Simulation summary

| Crystal | Symmetry | Case | Functional | Remark | Result |
|---|---|---|---|---|---|
| Sn$_{2}$V(101) surface | I4/mcm | 10.3-Å-thick slab | DFT-r2SCAN | - | density of states within about 0.2 eV of the Fermi energy 0.645 states/eV per atom |
| Ba2PtCuZn6 | R-3m | - | r²SCAN+SOC | - | density of states within about 0.2 eV of the Fermi energy 0.501 states/eV per atom |
| Ba$_{2}$Bi$_{2}$In$_{3}$ | - | (100)-oriented slab, slab thickness of about 12 Å, indexed in the ordered cell, Bi atoms nearest the surface replaced with As | DFT (LDA) | doubtful | density of states within about 0.2 eV of the Fermi energy 0.412 states/eV per atom |
| WPd3 | Pmmn | - | r²SCAN+SOC | - | density of states within about 0.2 eV of the Fermi energy 0.611 states/eV per atom |
| Mo$_{6}$Ta$_{2}$Ti | P$\bar{3}$1m | - | BEEF-vdW | - | density of states within about 0.2 eV of the Fermi energy 0.720 states/eV per atom |
| HfNbNiSi$_{2}$(010) surface | C2/m | 7.6-Å-thick slab | DFT-HSE06 | - | density of states within about 0.2 eV of the Fermi energy 0.462 states/eV per atom |
| RuNi2Cu | P4/mmm | (110) surface, 7.3 Å film | DFT-PBEsol | doubtful | density of states within about 0.2 eV of the Fermi energy 1.368 states/eV per atom |
| dicobalt nitride | Pnnm | - | DFT-HSE06 | - | density of states within about 0.2 eV of the Fermi energy 0.406 states/eV per atom |
| Ag$_{4}$Ti(100) surface | I4/m | 12.8-Å-thick slab | r²SCAN+SOC | doubtful: the average over energy may be far from the value at the Fermi level itself, and can even change the other way | density of states within about 0.2 eV of the Fermi energy 0.644 states/eV per atom |
| FeInSc$_{2}$(110) surface | P4/mmm | 9.0-Å-thick slab | WC | doubtful | density of states within about 0.2 eV of the Fermi energy 1.066 states/eV per atom |
| L12 Mn$_{3}$Sb | Pm$\bar{3}$m | - | rev-vdW-DF2 | - | density of states within about 0.2 eV of the Fermi energy 1.385 states/eV per atom; Fermi velocity averaged over the Fermi surface 1.898 10⁵ m/s; spin polarisation in the vicinity of the Fermi level -13.01 %; largest single-site spin moment (m$_{max}$) 3.023 Bohr magnetons |
| CrNb$_{3}$(110) surface | Fm$\bar{3}$m | 9.0-Å-thick slab | DFT (LDA) | - | density of states within about 0.2 eV of the Fermi energy 1.163 states/eV per atom |
| H$_{6}$K$_{2}$NiPd(11$\bar{2}$0) surface | P$\bar{3}$m1 | 11.2-Å-thick slab | DFT-HSE06 | - | density of states within about 0.2 eV of the Fermi energy 0.057 states/eV per atom |
| CuNi$_{3}$Ti$_{2}$(11$\bar{2}$0) surface | P$\bar{3}$m1 | 8.3-Å-thick slab | DFT-HSE06 | - | density of states within about 0.2 eV of the Fermi energy 0.565 states/eV per atom |
| Mo$_{6}$NbV$_{2}$W$_{3}$(010) surface | Cmmm | 9.4-Å-thick slab | r²SCAN+SOC | - | density of states within about 0.2 eV of the Fermi energy 0.872 states/eV per atom |
| MoTa$_{3}$(100) surface | P2$_{1}$/m | 10.6-Å-thick slab | DFT-r2SCAN | - | density of states within about 0.2 eV of the Fermi energy 0.964 states/eV per atom |